Calculated properties

wurtzite AlN (P63mc), Sb on N's site, charge +2, spin 1, about Cs symmetry, nucleus: Al with 4 N at 1.84 to 1.95 Å and 1 Al at 2.58 Å, 4.68 Å from the atom with the most spin, mean of 2 alike by hybrid DFT (HSE06) (remark: the isotropic part lacks core polarization) → isotropic component of the aluminum-27 hyperfine interaction 5.61 MHz, axial part b of the aluminum-27 hyperfine interaction (A∥ = A_iso + 2b) 1.27 MHz